Si$_{0.5}$Ge$_{0.5}$(001)-(2×1) at the Si in-plane lattice parameter (ε = −2.0%), otherwise clean, reaction AsH* → As* + H* (decomposition of an adsorbed fragment; the group's H moves to a surface Si atom that is two bonds from its site) bridging the two atoms of one dimer (Si and Si), surface cell area 2.36 nm² by r²SCAN+rVV10 (remark: one random arrangement of the alloy) -> length of the new H-Si bond in the product 1.49 Å